gaseous GaBr2I⁺, doublet, cation of: dibromoiodogallium; ωB97X-D3(BJ); Hirshfeld charge on Ga 0.52 e; lowest net atomic charge on Br from Hirshfeld population analysis 0.04 e; most positive Hirshfeld charge on a single Br atom 0.09 e; Hirshfeld charge on I 0.36 e; unpaired spin population on gallium from Hirshfeld analysis 0.01; lowest Hirshfeld spin population (Nα − Nβ) on one Br atom 0.00
gaseous GaMe3, name: trimethylgallium (TMGa); ωB97X-D3(BJ); Hirshfeld charge on Ga 0.52 e; Hirshfeld partial charge on each Me ligand -0.17 e
gaseous GaH2(NHMe)⁺, doublet, cation of: dihydrido(methylamido)gallium; ωB97X-D3(BJ); Hirshfeld charge on Ga 0.67 e; charge from Hirshfeld population analysis on each terminal H bound to the central Ga -0.06 e; Hirshfeld charge on the methylamido ligand 0.45 e; unpaired spin population on gallium from Hirshfeld analysis 0.05; Hirshfeld Nα − Nβ for each terminal H on the central Ga 0; Hirshfeld spin population on the methylamido ligand 0.96
gaseous GaEt2Cl⁺, doublet, cation of: chlorodiethylgallium; ωB97X-D3(BJ); Hirshfeld charge on Ga 0.63 e; least positive Hirshfeld charge on one ethyl ligand 0.12 e; most positive Hirshfeld charge on one ethyl ligand 0.34 e; Hirshfeld charge on Cl -0.09 e; unpaired spin population on gallium from Hirshfeld analysis 0.13; lowest Hirshfeld spin population on one ethyl ligand 0.14
gaseous GaHCl2⁺, doublet, cation of: dichlorohydridogallium; ωB97X-D3(BJ); Hirshfeld charge on Ga 0.72 e; Hirshfeld charge on H 0.02 e; Hirshfeld partial charge on each chlorine atom 0.13 e; unpaired spin population on gallium from Hirshfeld analysis 0.01; unpaired spin population on hydrogen from Hirshfeld analysis 0.00; unpaired spin population on each chlorine from Hirshfeld analysis 0.50
gaseous Ga(iPr)2, name: diisopropylgallium; ωB97X-D3(BJ); Hirshfeld charge on Ga 0.29 e; Hirshfeld charge on each isopropyl ligand -0.15 e; unpaired spin population on gallium from Hirshfeld analysis 0.69; Hirshfeld spin population on each isopropyl ligand 0.15
gaseous GaMe2I, name: iododimethylgallium; ωB97X-D3(BJ); Hirshfeld charge on Ga 0.48 e; Hirshfeld partial charge on each Me ligand -0.13 e; Hirshfeld charge on I -0.21 e
gaseous GaCl(OH2)⁺, doublet, cation of: aquachlorogallium; ωB97X-D3(BJ); Hirshfeld charge on Ga 0.70 e; Hirshfeld charge on Cl -0.06 e; Hirshfeld charge on the aqua ligand 0.36 e; unpaired spin population on gallium from Hirshfeld analysis 0.76; unpaired spin population on chlorine from Hirshfeld analysis 0.18; Hirshfeld spin population on the aqua ligand 0.07
gaseous GaMe3(NMe3)⁺, doublet, cation of: trimethyl(trimethylamine)gallium; ωB97X-D3(BJ); Hirshfeld charge on Ga 0.50 e; least positive q_Hirshfeld on one Me ligand -0.08 e; highest Hirshfeld charge on any one methyl ligand 0.21 e; Hirshfeld charge on the trimethylamine ligand 0.46 e; unpaired spin population on gallium from Hirshfeld analysis 0.13; minimum Hirshfeld spin population on a single methyl ligand 0.05
gaseous Ga(CH2tBu)Cl2⁺, doublet, cation of: dichloro(neopentyl)gallium; ωB97X-D3(BJ); Hirshfeld charge on Ga 0.59 e; Hirshfeld charge on the neopentyl ligand 0.54 e; Hirshfeld partial charge on each chlorine atom -0.07 e; unpaired spin population on gallium from Hirshfeld analysis 0.14; Hirshfeld spin population on the neopentyl ligand 0.70; unpaired spin population on each chlorine from Hirshfeld analysis 0.07
gaseous GaMe2(vinyl), name: dimethyl(vinyl)gallium; ωB97X-D3(BJ); Hirshfeld charge on Ga 0.51 e; Hirshfeld partial charge on each Me ligand -0.17 e; net charge on the vinyl ligand from Hirshfeld population analysis -0.17 e
gaseous GaMeCl2, name: dichloro(methyl)gallium; ωB97X-D3(BJ); Hirshfeld charge on Ga 0.53 e; charge on the methyl ligand from Hirshfeld population analysis -0.08 e; Hirshfeld partial charge on each chlorine atom -0.22 e
gaseous Ga(OAc)2⁺, singlet, cation of: bis(acetato)gallium; ωB97X-D3(BJ); Hirshfeld charge on Ga 0.85 e; Hirshfeld charge on each acetato ligand 0.07 e
gaseous GaCl2(NC4H8), name: dichloro(pyrrolidino)gallium; ωB97X-D3(BJ); Hirshfeld charge on Ga 0.52 e; Hirshfeld partial charge on each chlorine atom -0.21 e; Hirshfeld charge on the pyrrolidino ligand -0.11 e
gaseous GaMe(OEt)⁻, singlet, anion of: ethoxo(methyl)gallium; ωB97X-D3(BJ); Hirshfeld charge on Ga -0.12 e; charge on the methyl ligand from Hirshfeld population analysis -0.38 e; net Hirshfeld charge on the ethoxide ligand -0.50 e
gaseous GaH(OiPr)⁺, singlet, cation of: hydrido(isopropoxo)gallium; ωB97X-D3(BJ); Hirshfeld charge on Ga 0.88 e; Hirshfeld atomic charge of the terminal H on the Ga centre 0.02 e; q_Hirshfeld(OiPr) 0.10 e